First-principles data

| Compound | Space group | Case | Theory | Ruthenium isomer shift referenced to metallic ruthenium [mm/s] | Signed quadrupole coupling constant (QCC) of Ru [mm/s] | Principal component of the electric field gradient at the ruthenium site [×10²¹ V/m²] | EFG asymmetry parameter η at the Ru site |
|---|---|---|---|---|---|---|---|
| CrMnRuGe | I-4m2 | 99Ru Mössbauer spectrum | r2SCAN | -0.33 | -0.21 | -2.70 | 0.00 |